We ran DFT-LDA on an ultrathin sheet of trigonal TlGaSeTe (P-3m1) (1 ML) and found that its density of states within about 0.2 eV of the Fermi level is 0.113 states/eV per atom.